DFT results

compound, symmetry, system, measured, theory, theoretical bandgap [eV]
ZnO, F-43m, +3% biaxial strain in the (111) plane, "unstrained ZnO (zinc blende, F-43m): band gap 3.27 eV", GW (G0W0 from PBE), 1.43